DFT results

a (110)-oriented ordered Sc0.8In0.2N surface in C2/m (12.1 Å thick film) was studied in HSEsol, where its electron affinity equals 2.73 eV. a (010)-oriented FeCoNi surface in Imm2 (8.7 Å thick film) was studied in LDA (remark: doubtful), where its net magnetic moment equals 1.58 μB per atom. a (100)-oriented ordered Ga0.8Al0.2P surface in Imm2 (3.9 Å thick film) was studied in PBE0@PBE, where its electron affinity equals 3.12 eV. The Fe_Ni defect in CaF2-type NiSi2 (1/16 substitution) was studied in PBEsol (remark: doubtful), where its substitution energy equals -0.80 eV.